Calculated properties

| formula | space group | functional | magnetization M [Bohr magnetons per atom] |
|---|---|---|---|
| Tl₂CdO₂ | P6₃mc | DFT-r2SCAN | 0.00 |